DFT results

With hybrid DFT (HSE06), we obtain for Ag5PO4F2 [Amm2] (-3% uniaxial strain along [100]) a calculated E_gap of 1.59 eV.